Task: estimate the r2SCAN+rVV10 result for the etch step (*N)2(*NH)SiF + COF2(g) → (*N)2SiF2 + *NH(COF) (COF2 breaking the Si-N back bond (to *NH)) on β-Si₃N₄(0001) at surface densities of 6.0 F nm⁻² and 6.0 NH nm⁻² (1.50 nm² cell).
Answer: product Si-F bond length (new bond) 1.62 angstrom and product N-C bond length (new bond) 1.36 angstrom